Q: What does r²SCAN give for the (114) surface of LaGa2Al2 [I4/mmm]?
A: The work function Φ is 3.63 eV.

Task: estimate the r2SCAN+rVV10 result for R-3m KLaO2(0001) on R-3m RbNdSe2(0001).
Answer: work of interfacial separation 0.969 J m-2, shortest interatomic distance across the interface 2.70 Å and interfacial dipole -0.187 eV

Task: estimate the r2SCAN+rVV10 result for a film of cubic LaPt2 (111) on cubic YPt2 (111), lattice match 2.
Answer: work of interfacial separation 3.65 J m-2, shortest interatomic distance across the interface 2.73 Å and contact potential 1.31 eV

Q: What does r2SCAN+rVV10 give for Fd-3m YIr2(110) on Pnma ScAlO3(001) (remark: this method failed a lab check: work of separation)?
A: The work of interfacial separation is 2.02 J m-2.